First-principles data

Calculations on a slab cut parallel to the (11-20) plane of ordered Mg0.5Hg0.5I (about 8 Å thick (on the ordered crystal's own axes), with Cl for the outermost I) with HSE06+D3(BJ) yield an electron affinity of 2.76 eV.
With PBEsol+D3(BJ), we obtain for the (100) surface of InGa2P3 (space group C2) (17.7 Å film) an electron affinity of 4.07 eV.
Calculations on a (110) slab of MgSnBi2 (space group I-42d) (9.5 Å film) with PBEsol yield an electron affinity of 4.23 eV.
Calculations on a sheet of Sn3Ge2Se10 (space group C2/m) (1 layer) with r2SCAN+D3(BJ) yield an electron affinity of 5.57 eV.
Calculations on the (010) surface of YBiO4 (space group C2/c) (5.5 Å film) with vdW-DF3-opt2 yield an electron affinity of 5.81 eV.
Calculations on a two-dimensional (2D) nanosheet of TlCuSe (space group P4/nmm) (2 layers) with MS0 yield an electron affinity of 2.73 eV.
With HSE06, we obtain for the (001) surface of CdHg2SeO6 (space group P-1) (13.9 Å film) an electron affinity of 5.54 eV.
Calculations on a (10-10) slab of Cd6S2Se3Te (space group P31m) (12.9 Å film) with HSE06 yield an electron affinity of 4.02 eV.
With PBEsol, we obtain for a (010) film of SiS2 (about 12 Å thick, with Te for the outermost S) an electron affinity of 3.95 eV.
Calculations on a (100) slab of ScSeS (space group P21) (14.7 Å film) with WC (remark: doubtful: the cells may differ in a second way, such as a distortion that only some of them made, so their differences needn't come from the stated change) yield an electron affinity of 3.82 eV.
With r2SCAN+D3(BJ), we obtain for a (010) slab of BeZnS2 (space group Pmc21) (6.3 Å film) an electron affinity of 2.65 eV.
With PBEsol, we obtain for a slab cut parallel to the (100) plane of BeZn2Te3 (about 8 Å thick ({110} on the underlying cubic axes), with Se for the outermost Te) an electron affinity of 3.75 eV.